First-principles data

According to DFT-PBEsol, tin cluster (n = 6) on a bare TaN(100) substrate in the distorted cubic phase (lowest-energy flat-lying configuration) (remark: a soft, vacancy-free slab, unlike the real crystal) has a shortest Sn-Sn bond length in the cluster of 2.85 angstrom, a distance to the nearest surface N atom of 2.30 angstrom, a net atomic charge summed over the cluster, Bader method of -0.50 e, a net Hirshfeld spin moment of the cluster of 0.0 Bohr magnetons and a cluster–support adhesion energy, E_adh (gas-phase cluster fixed in the adsorbed geometry as reference, positive for binding) of 9.14 eV. According to r2SCAN+rVV10, a 2-atom Sn cluster on hydroxylated α-Al2O3(0001), with 15.3 bridging OH per nm² (lowest flat-lying form) has a shortest Sn-Sn bond length in the cluster of 2.76 angstrom, a distance to the nearest surface O atom of 2.33 angstrom, a net atomic charge summed over the cluster, Bader method of 0.06 e, a net Hirshfeld spin moment of the cluster of 0.0 Bohr magnetons and a cluster–support adhesion energy, E_adh (gas-phase cluster fixed in the adsorbed geometry as reference, positive for binding) of 1.58 eV.